Calculated properties

r²SCAN predicts that HfTiMnIn in P4mm has a mean Bader basin volume (Hf) of 17.5 Å³, a mean Bader basin volume (Ti) of 12.2 Å³, a mean Bader basin volume (Mn) of 17.9 Å³ and a mean Bader basin volume (In) of 24.9 Å³. r²SCAN gives Sc₅NiIr₄ in P4/mmm, No. 123 a mean Bader basin volume (Sc) of 9.7 Å³, a mean Bader basin volume (Ni) of 19.9 Å³ and a mean Bader basin volume (Ir) of 23.9 Å³.